Calculations on the Si(CH₃)₃(N(C(CH₃)(NCH₃))(CH₃))–Ni(111) adsorption system with detailed balance with unit sticking on r2SCAN+rVV10//rev-vdW-DF2 (remark: the same calculation in rev-vdW-DF2 missed its lab check on binding energies) yield a log10 k_des(200 °C) in s⁻¹ of 2.0, a log10 k_des(300 °C) in s⁻¹ of 5.4 and a log10 k_des(400 °C) in s⁻¹ of 7.8.
Calculations on the reaction Si-O + H2S → Si-SH + H-O of one molecule with one Si-O bond in 7 at.% F-doped silica glass (SiOF) modeled as Si₃₆F₈O₆₈ (at one 1.62 Å bond picked as typical, with the attacked Si bonded to 4 O, and the leaving O to 2 Si at an angle of 142° to the bond, at the transition state) with r2SCAN+rVV10 (remark: the glass is a bond-switching model) yield an imaginary frequency (rest of the glass fixed) of 722 cm-1, a Si–O distance (attacked atom to leaving atom) of 1.83 angstrom, a Si(attacked)–S(molecule) distance of 2.35 angstrom, a d(S_molecule–H_transferred) of 1.72 angstrom and a distance d(O–H) between the leaving and transferred atoms of 1.16 angstrom.
With harmonic transition-state theory on optB88-vdW//rev-vdW-DF2, we obtain for the dissociation of adsorbed HCHO into adsorbed HCO and H on CO-precovered Ir(111) (7.8 CO per nm²) (1.03 nm² cell) (remark: the same calculation in rev-vdW-DF2 missed its lab check on clean surfaces' barriers; the layer rearranges into a higher form than its reference, and a lower one may exist; any barrier to entering the layer is left out; the saddle is mainly another motion than the bond's breaking) a base-10 logarithm of the reaction probability per incident gas molecule at 300 °C, if not blocked by the layer of -0.9.
Calculations on 2H-phase MoS₂ (P63/mmc) with 2.08% N-for-S substitution (dopant concentration 7.7×10²⁰ cm⁻³) (bulk layered crystal, periodic array of neutral dopants, at the undoped r2SCAN+rVV10 lattice, no spin-orbit coupling) with LAK on r2SCAN+rVV10 geometries (remark: the same calculation in HSE06 missed its lab check) yield a theoretical bandgap shift of the undoped host with the same number of holes and a uniform compensating background of 0.004 eV, a hole optical mass in the jellium-doped pure host at equal carrier density of 0.855 m_0 and a bare plasma energy of the undoped host with the same number of holes in jellium of 1.11 eV.
With r2SCAN+rVV10//rev-vdW-DF2, we obtain for the reaction SiHCl3* → SiHCl2* + Cl* on Co/Si-terminated CoSi(100) precovered with 20.5 Co per nm² (1.17 nm² cell) (remark: the same calculation in rev-vdW-DF2 missed its lab check on clean surfaces' barriers; the energy of spin polarization is rev-vdW-DF2's; it may split as it lands; the slab's lower magnetic state isn't used; further bonds break past the saddle) an activation energy from the adsorbed reactant of 0.16 eV.
With harmonic transition-state theory on RPBE//rev-vdW-DF2, we obtain for the surface reaction HCOOH_ads → COOH_ads + H_ads on Mo(321) with 5.4 × 10¹⁴ cm⁻² of preadsorbed I (1.11 nm² cell) (remark: the layer rearranges into a higher form than its reference, and a lower one may exist; no saddle, as the path falls straight to the products; the reactant is unbound in this method, so this means little) a log10 of the forward rate coefficient in s⁻¹ at 200 °C of 13.0, a log10 of the forward rate coefficient in s⁻¹ at 300 °C of 13.0 and a log10 of the forward rate coefficient in s⁻¹ at 400 °C of 13.0.
With HSE06 ΔSCF, we obtain for a Zr atom (bonded to 6 O at 1.99 to 2.61 Å and 1 Cl at 3.13 Å; bonded to the added Cl; 1.5 Å into the orthorhombic Hf0.5Zr0.5O2 from the interface) at an O vacancy with added Cl (charge +3; 0.5 Å into the amorphous SiO2 from the interface) in a stack of orthorhombic-phase (100) Hf₀.₅Zr₀.₅O₂ on top of a-SiO₂ (remark: atoms' shifts narrowly missed their lab check; one small model of the interface; the alloy is an ordered stand-in) a Zr 3d BE shift with respect to the mean line of pristine o-Hf₀.₅Zr₀.₅O₂ of 1.06 eV.
With PBEsol, we obtain for the band of the C-C stretch of CH3 bonded to C (mixed with the wag of CH2 bonded to C and Ru; rock of CH2 bonded to C and Ru; the higher in wavenumber of 2 such; one mode per cell) at the reacting site after the step Ru(dmbd)(CO)3 → Ru(dmbd)(CO)2* + CO* (dmbd = 2,3-dimethylbutadiene) on W(110) (clean) (1.1 nm² cell) (remark: such values missed their lab check in r2SCAN+rVV10; the product may have lower forms) an ω_harm of 880 cm-1.
With r2SCAN+rVV10, we obtain for a nickel adatom on platinum (100) a distance to the closest Pt atom at the transition state for the easiest surface hop of 2.36 angstrom, an elevation above the unadsorbed surface's outermost atom at the activated state of the easiest hop of 1.82 angstrom, a QTAIM (Bader) charge at the saddle point of the lowest-barrier hop of 0.51 e and an absolute Hirshfeld spin moment of the adatom at the saddle point of the easiest hop of 1.39 μB.
With DD-RSH-CAM, we obtain for a Sn dopant on a P site in InAl₃P₄ in P-43m (an ordered alloy) (remark: this method missed its lab check on levels) a full width at half maximum of the emission band at room temperature for electron capture at charge 0 of 0.31 eV.
With transition-state theory on rev-vdW-DF2 with r2SCAN+rVV10's prefactor, we obtain for a single F adatom on bare rutile TiO2(110) (remark: the same calculation in r2SCAN+rVV10 missed its lab check on barriers; it may desorb before it hops; depends on the slab's thickness) a hop frequency per pathway in the easiest direction at 25 °C of 3.2e-09 s⁻¹, a hop frequency per pathway in the easiest direction at 100 °C of 5.6e-05 s⁻¹, a hop frequency per pathway in the easiest direction at 250 °C of 4.0 s⁻¹ and a hop frequency per pathway in the easiest direction at 400 °C of 1900 s⁻¹.
With TASK on r2SCAN geometries, we obtain for Si3Ge (P-4m2) with Cd on 2.08% of the Si sites (7.5×10²⁰ cm⁻³) (ordered alloy, periodic array of neutral dopants, site beside 2 Si and 2 Ge, at the undoped r2SCAN lattice, site symmetry mm2, no spin-orbit coupling) (remark: not checked against measurements; another form is close in energy, and other methods may prefer it; its carriers are neither clearly free nor bound; the valence band edge is ill-defined) an Ev(doped) − Ev(undoped) for the lowest sublevel of the split edge of -0.752 eV, a spectral weight carried by the lowest component of the split valence band maximum of 11 %, a doping-induced shift of the second-lowest sublevel of the split valence band edge of -0.638 eV, a spectral weight of the second-lowest sublevel of the split valence band edge of 13 %, a doping shift of the third-lowest level of the split valence-band edge of 0.300 eV and a spectral weight of the third-lowest VBM-derived level of 38 %.
With LDA, we obtain for BeO (wurtzite), Zn content 25% of cation sites (stress-free, one quasi-random Be36Zn12O48 cell, single domain) (remark: not checked against measurements) an e33 piezoelectric coefficient of 0.71 C m⁻², an e31 piezoelectric coefficient of -0.40 C m⁻², an e15 piezoelectric coefficient of -0.24 C m⁻² and a piezoelectric stress constant e31,f of a clamped thin film of -0.61 C m⁻².
Calculations on Cr diffusing by the vacancy mechanism in RuTi in Pm-3m (on Ti's site, paired with a vacancy of Ti) with r2SCAN yield a QB(Cr, TS) from Bader charge analysis of 0.77 e, a transition-state chromium magnetic moment of 2.50 μB, a transition-state relaxation volume of -2.9 Å^3, a minimum Cr-Ru distance at the transition state of 2.63 angstrom and a minimum Cr-Ti distance at the transition state of 3.00 angstrom.
Calculations on gaseous V(O)Me (name: methyloxovanadium) with binary-encounter-Bethe (BEB) theory on G0W0 levels//ωB97X-D3(BJ) (remark: not checked against measurements) yield a total cross section for ionization by electron impact at 70 eV of 9.48 Å², a total cross section for ionization by electron impact at 100 eV of 9.38 Å², a total cross section for ionization by electron impact at 200 eV of 7.74 Å², a total cross section for ionization by electron impact at 500 eV of 4.72 Å² and a total cross section for ionization by electron impact at 1000 eV of 2.91 Å².
Calculations on an O atom (neighbours Zn at 1.95 Å (which has 4 O), Ga at 1.97 Å (4 O), Zn at 2.00 Å (4 O), Ga at 2.01 Å (4 O); 2.06 Å from the defect) at an O vacancy (charge +2; the missing O was bonded to 1 Ga and 2 Zn; nearest metals Ga at 1.8 Å, Zn at 2.1 Å, Zn at 2.2 Å, Ga at 3.2 Å and Zn at 3.5 Å) in amorphous Ga-Zn oxide (Ga:Zn = 1:1) (1 eV broadening, energy scale calibrated to ZnO's measured peak) with LAK with a full core hole on r2SCAN geometries (remark: such values missed their lab check; a learned potential made the glass) yield an O K-edge onset energy (σ = 0.25 Mb) of 533.00 eV, a centre of gravity of the oxygen K-edge X-ray absorption spectrum over 528–548 eV of 538.43 eV, an energy position of peak 1 of 3 in the O K-edge X-ray absorption near-edge structure of 534.2 eV, an absorption peak position E_peak at the O K edge (peak 2 of 3) of 536.5 eV and an energy position of peak 3 of 3 in the O K-edge absorption spectrum of 546.0 eV.
With RPBE//rev-vdW-DF2, we obtain for atomic H adsorbed on Si-terminated C54-TiSi2(111) precovered with 17.6 H per nm² (1.36 nm² cell) (remark: the same calculation in rev-vdW-DF2 missed its lab check on clean surfaces; the surface itself rearranges; the layer has a lower arrangement that the search missed; the search may have missed a lower arrangement of the layer; may include a further rebuilding of the surface) a formation energy referenced to gas-phase H₂ of -0.07 eV and an E_ads − E_ads(clean surface), positive if weaker of 0.05 eV.
With r2SCAN, we obtain for interstitial Ti in zinc-blende GaP in F-43m (in the lowest form on its migration path) (remark: not checked against measurements) a defect relaxation volume in charge state +1 at EF = E_VBM of 12.5 Å^3 and a V_rel (q = +1, EF = CBM) of 9.5 Å^3.
With r2SCAN+rVV10, we obtain for a free-standing (-111) film of 6 cation layers cut from monoclinic (P21/c) HfO2 (with 2 H2O taken up on each face, doped with 1 Si for Hf per 44 Å² cell, dopants in the middle layers) (remark: not checked against measurements) an average effective coordination number (ECN) of silicon atoms of 5.3, an average length of the bonds formed by silicon of 1.813 angstrom, an avg. Si partial charge (Bader) of 3.20 e and a mean bond-vector change far from the dopant atoms of 0.04 angstrom.
With PBE0-D3(BJ)//ωB97X-D3(BJ), we obtain for the gas-phase ligand exchange Rh(EtCp)(CO)2 + AlH3 → RhH(CO)2 + AlH2(EtCp) (remark: not checked against measurements) an enthalpy change at 298 K from the separated reactants to the singlet activated complex of step 1 of 2 of 5.6 kJ/mol.
With harmonic transition-state theory on rev-vdW-DF2, we obtain for the reaction Al(acac)(CH3)2* → Al(CH3)2* + acac* on Al-terminated Ni2Al3(10-11) (acac: acetylacetonate) (remark: this method missed its lab check on barriers; DFT didn't follow the whole path) a log10 of the forward rate coefficient in s⁻¹ at 200 °C of 2.1, a log10 of the forward rate coefficient in s⁻¹ at 300 °C of 4.2, a log10 of the forward rate coefficient in s⁻¹ at 400 °C of 5.7, a log10 of the backward rate constant in site⁻¹ s⁻¹ at 300 °C and unit coverages of 8.5 and a log10 of the probability of reaction per surface impingement from the gas at 300 °C of 0.0.
With HSE06 ΔSCF on r2SCAN+rVV10 geometries, we obtain for a Si atom (in Cl3Si; bonded to 3 Cl, and to 2 N of the surface) of the adsorbed product of the step N-H* + SiCl4 → N-SiCl3* + HCl on AlN(10-10) with one NH₂ on each surface Al atom and one H on each surface N atom (coverage 1.08 per nm²) (remark: not checked against measurements; the product may have lower forms) a Si 2p3/2 core-level shift with respect to Si bound to 4 Cl atoms in gaseous SiCl₄ of -3.82 eV.
With HSE06, we obtain for vacant Ga site near the interface of pseudomorphic Al₀.₅Ga₀.₅N on GaN(0001) (4.1 Å into the Al0.5Ga0.5N from interface 1, the Ga face, (0001), of GaN against Al0.5Ga0.5N, at a site bonded to 4 N) (remark: one site in one model; the defect moves or rebonds away from this site; not converged with the cell's size; this method missed its lab check) a defect transition level above the valence band of GaN for charge +4 → +3, without lattice relaxation after the transition of 0.81 eV, a lattice relaxation energy following the vertical +4 → +3 transition of 0.76 eV and a configuration-coordinate difference ΔQ between the +4 and +3 charge states of 1.8 amu^½ Å.
With dielectric-dependent r2SCAN hybrid on r2SCAN geometries, we obtain for In on P's site at the In core of the 30° Shockley partial in InP in F-43m (Burgers vector 1/6⟨112⟩, line along ⟨110⟩, glide plane (111), core structure: glide set, with its core atoms paired along the line, one defect per 16.7 Å of line) (remark: the same calculation in r2SCAN missed its lab check in Si) a segregation energy to the dislocation for charge state 0, sign chosen so that positive means attraction of 1.21 eV.
With ωB97M-V//ωB97X-D3(BJ), we obtain for the gas-phase dissociative electron attachment e⁻ + Cu(nacnac)(OH2) → Cu(OH2) + nacnac⁻ (nacnac: N,N'-dimethyl-2,4-pentanediiminato) (remark: not checked against measurements) an Eth (thermochemical, 0 K) of 1.93 eV.
With (RPA+rSE)@PBEsol//r2SCAN+rVV10, we obtain for the reaction OH(surface) + HCl(g) → Cl(surface) + H2O(g) on Ge(100)-(2×1), with one OH and one H on each dimer, and every OH on the same side of the row, after replacing 2.3 OH per nm² by Cl (1.28 nm² cell) (remark: r2SCAN+rVV10 missed its lab check on metals) a ΔEr averaged over coverage from 0 to this value of -0.51 eV.
Calculations on oxygen-vacancy–hydrogen complex near the interface of an amorphous Al₂O₃ film on amorphous SiO₂ (5.2 Å into the amorphous Al2O3 from interface 1) with HSE06 (remark: one site in one model; includes a wider rearrangement of the stack; a lower structure may be missing; the passivant doesn't stay bonded at the defect; its depth differs with its charge; not checked against measurements) yield a passivation reaction energy at the midgap Fermi level of amorphous Al₂O₃, chemical potential set by H₂ molecules (negative if exothermic) of -1.03 eV.
Calculations on an O atom (bonded to 1 Ga and 3 Zn; 3.79 Å from the defect) at an O vacancy (charge 0; the missing O was bonded to 1 Ga and 3 Zn; nearest metals Zn at 1.4 Å, Zn at 1.8 Å, Zn at 1.8 Å, Ga at 3.2 Å and Zn at 3.2 Å) in amorphous ternary oxide containing gallium and zinc in a mole ratio of 1 to 2 with HSE06 on r2SCAN geometries (remark: such values missed their lab check; a learned potential made the glass; includes a lasting rearrangement of the glass) yield a C_Q(¹⁷O) of 3.53 MHz.
Calculations on the band of the Si-O stretch of OH bonded to Si (mixed with the bend of OH bonded to Si; motion of the slab's own bonds; 5 modes per cell) at the reacting site before the step O-H* + Si(nPr)Cl3 → O-Si(nPr)Cl2* + HCl on Q³ α-cristobalite SiO₂(101) surface (4.9 SiOH nm⁻²) (1.6 nm² cell) with PBEsol (remark: such values missed their lab check in r2SCAN+rVV10) yield an intensity-weighted centroid of the harmonic frequencies of 905 cm-1.
With r2SCAN on r2SCAN+rVV10 geometries, we obtain for an O atom (in CHO2; bonded to C, and to Y of the surface) of reacted HCOOH (split into CHO2 (on Y) and H (on O)) on fluorinated bixbyite Y2O3(111), with 3.1 bridging F per nm² (coverage 0.52 per nm²) (remark: other products may be lower) a net Bader charge of the oxygen atom in the ground state of -1.26 e, a final-state Bader charge of O, including the core-hole charge of -0.71 e and a Bader electrons gained by the adsorbate upon core-hole creation (overestimates the charge transfer) of 0.15.
With DD-PBE0 on HSE06 geometries, we obtain for a pair made of a Li interstitial and a Ti dopant on a Hf site in m-HfO₂ (charge 0, spin 1/2, about C1 symmetry, nucleus: O with 1 Ti at 2.02 Å and 2 Hf at 2.03 Å, 2.02 Å from the atom with the most spin) a Fermi contact hyperfine coupling a_iso of ¹⁷O of 2.29 MHz, a ¹⁷O anisotropic HFCC A_aniso (A∥ = A_iso + 2A_aniso) of -2.32 MHz, a ¹⁷O quadrupole coupling constant of 0.92 MHz and a Voronoi spin population of the atom of 0.015 electrons.
With HSE06, we obtain for a pair made of a H interstitial and a Ga dopant on an Al site in corundum (Al₂O₃) (net spin 1 μB at charge -2 and 0 μB at charge -3, in a metastable form at charge -2) (remark: it has rearranged away from the named sites; the pair isn't bound at some charges) a configuration-coordinate difference ΔQ between the q = -2 and q = -3 equilibrium geometries of 2.04 amu^½ Å and a maximum atomic displacement between charge states -2 and -3 of 0.25 angstrom.